{"formula": "cristobalite SiO2", "sg": "P41212, no. 92", "xc": "r2SCAN", "ΔE (vs. Fd-3m phase) [meV per atom]": -13.65}